At the r2SCAN level, the (11-20) surface of RhAl3 (P63/mmc) (10.6 Å film) shows a density of states within about 0.2 eV of the Fermi energy of 0.252 states/eV per atom.

At the PBEsol level, a neutral molybdenum vacancy (V_Mo) (site 2 of 3) in a sheet of niobium molybdenum sulfide (NbMo3S8) (36 atoms/cell) shows a density of states within about 0.4 eV of the Fermi energy of 0.459 states/eV per atom.